## Rh (Fm-3m), cleavage through a sheet of interstitial H in the (111) plane, 4.0 H per nm² or 1 per 4 primitive cells of the plane, neutral cell, cut between atomic planes 2.19 Å apart
r²SCAN+rVV10 on r²SCAN geometries results
change in relaxed cleavage energy per hydrogen atom (energy of segregation from the crystal to the cleaved surface, negative means embrittlement): -0.87 eV
relative change in relaxed work of separation with respect to the pure crystal: -10.5 %

## reactant complex of the gas-phase oxidative addition Ru(cod)(CO)2 + NH3 → RuH(NH2)(cod)(CO)2, singlet; cod: 1,5-cyclooctadiene
ωB97X-D3(BJ) results
entropy with respect to the infinitely separated reactants (298 K, 1 bar): -155.6 J/(mol K)
total Hirshfeld charge of the reactant 1 fragment: -0.25 e

## the reaction RuO4* → RuO3* + O* on Al-terminated RuAl(100) precovered with 2.8 CH3 per nm², 1.07 nm² cell
harmonic transition-state theory on RPBE//rev-vdW-DF2 results
remark: the surface itself rearranges; the barrier may be too high, as the path starts above the reactants' lowest state; may be too fast, as any rise to the separated fragments isn't counted
lg(k_fwd/s⁻¹) at 200 °C: 4.1
lg(k_fwd/s⁻¹) at 300 °C: 5.8
lg(k_fwd/s⁻¹) at 400 °C: 6.9

## an isolated pair of neutral I and Xe atoms, lowest electronic state found, the interaction energy over the bare nuclei's repulsion
scalar-relativistic r²SCAN results
remark: not checked against measurements
interatomic screening function at 2.4 Å separation: 0.000171
interatomic screening function at 2.6 Å separation: 8.47e-05
interatomic screening function at 2.8 Å separation: 3.69e-05
interatomic screening function at 3 Å separation: 1.2e-05
interatomic screening function at 3.25 Å separation: -1.56e-06
interatomic screening function at 3.5 Å separation: -5.79e-06

## amorphous InGaZnO4, O atom (neighbours Zn at 1.92 Å (which has 5 O), Zn at 2.00 Å (4 O), In at 2.09 Å (6 O), In at 2.51 Å (6 O); 2.52 Å from the defect) at interstitial H (charge 0; as H on metal; nearest metals Zn at 1.7 Å, In at 2.1 Å, In at 2.7 Å, In at 3.1 Å and Ga at 3.3 Å)
HSE06 on r²SCAN geometries results
remark: a learned potential made the glass; the structure isn't a minimum in HSE06; this form is never the stable one in HSE06
oxygen-17 isotropic hyperfine coupling (HFC): -31.7 MHz
¹⁷O hyperfine coupling Axx (smallest-magnitude principal value): -13.5 MHz
¹⁷O hyperfine principal value (intermediate in magnitude): -13.6 MHz
¹⁷O hyperfine tensor eigenvalue of greatest magnitude: -68.1 MHz

## SiN:H (amorphous, H content 20 at.%, model Si44N62H26), one N2 molecule, most stable site in a single supercell, center 2.9 Å from the nearest unperturbed host atom, shortest guest–host distance d(N–H) = 2.42 Å
PBE0-D3(BJ) on r²SCAN+rVV10 geometries results
remark: not checked against measurements; the glass is a bond-switching model; for the intact gas, which may also react with the glass
energy of solution from the gas phase (negative if energetically favourable): -0.38 eV

## a-SiCN:H (39 at.% H, Si36N22C28H54), reaction Si-H + CH3OH → Si-OCH3 + H2 of one molecule with one Si-H bond, at one 1.49 Å bond picked for a low product, with the attacked Si bonded to 1 H, 1 N and 2 C, and the leaving H to 1 Si
rev-vdW-DF2 on r²SCAN+rVV10 geometries results
remark: the same calculation in r2SCAN+rVV10 missed its lab check on reaction energies; the glass is a bond-switching model
energy change on reaction (starting from the free gas and the empty glass, by-product lost to the gas phase, negative if energetically favoured): -1.21 eV

## CaPt5 intermetallic (P6/mmm)
LAK results
remark: not checked against measurements
a-axis ρ₀λ figure of merit in the constant-mean-free-path approximation: 14.5 ×10⁻¹⁶ Ω m²
ρλ along the c axis at constant λ: 8.57 ×10⁻¹⁶ Ω m²
ρλ averaged over directions at constant λ: 11.8 ×10⁻¹⁶ Ω m²

## nickel monosilicide (NiSi) (Pnma), F at a vacancy trap on the Si sublattice, F coordinated by 3 Ni, vacancy formation energy included, F from HF releasing H2, removed Si referenced to elemental Si
DFT-r2SCAN results
remark: not checked against measurements
solution energy without ZPE correction: 2.62 eV
solution energy E_sol including zero-point energy: 2.55 eV

## gas-phase dissociation Mg(iPr-amd) → Mg + iPr-amd, iPr-amd: N,N'-diisopropylacetamidinato
r²SCAN-D4//ωB97X-D3(BJ) results
remark: not checked against measurements
bond cleavage energy at 0 K: 2.64 eV

## polar Pca2₁ phase of HfO2 with 18.8 cat.% Lu and compensating vacancies on 4.69% of O sites, zero stress, single Hf26Lu6O61 SQS cell, homogeneous polarization switching with polar and spacer layers interchanged
HSE06 on r²SCAN+rVV10 geometries results
remark: not checked against measurements; the polar phase is strongly distorted; a more distorted form of the stress-free polar phase is lower
polarization reversal barrier: 65.5 meV per formula unit

## wurtzite-type AlN with zinc substituted on 16.7% and silicon on 16.7% of the cation sites, (0001) film, +3% biaxial strain, one Al32Zn8Si8N48 SQS, single-domain
DFT (LDA) results
remark: the same calculation in r2SCAN+rVV10 missed its lab check
d33,f along the film normal: 6.43 pm/V

## copper dialuminide (CuAl2) (I4/mcm), interstitial N (N_{i}) diffusion, at the highest-energy saddle point for 3D diffusion, N coordinated by 2 Al and 2 Cu
DFT-r2SCAN results
remark: rough, from a coarse k-mesh
Ω_rel: 8.8 Å3

## gas-phase dissociation Mo(EtCp)(CO)(NO)⁻ → Mo(EtCp)(CO)⁻ + NO
ωB97M-V//ωB97X-D3(BJ) results
remark: not checked against measurements; a ground state's spin is unsure
fragmentation energy at 0 K: 3.80 eV

## HfZrO4 (P21), H on O's site, an ordered alloy, on the 2a site with 2 Zr + 1 Hf + 1 O neighbours at a mean 2.21 Å
r²SCAN with HSE06 band edges results
remark: the carriers may be the host's own; a charge may not be stable; the host's gap may be too narrow; the carriers probably lie mostly on the host's atoms; this method missed its lab check
E(0/1+) - E_VBM: 4.83 eV
E_CBM - E(0/1+): 0.87 eV
E(1-/0) - E_VBM: 4.84 eV
E_CBM - E(1-/0): 0.87 eV

## am-HfO2 with a surface OH concentration of 6.7 per nm², Hf atom (bonded to 3 N and 5 C, and to O of the surface) of intact adsorbed HfCp(NMe2)3, at a coverage of 0.84/nm²
r²SCAN ΔSCF on r²SCAN+rVV10 geometries results
remark: its lab check passed, but had no case like this; one small patch, and a learned potential made the glass; its calibration, in a metal, may not carry over; at best metastable, as a reacted form is lower; a bond of the surface opens; less sure for a transition metal in a compound
Hf 4f7/2 BE (vs. E_vac of the adsorbate-free surface, one-point calibration to experiment): 20.61 eV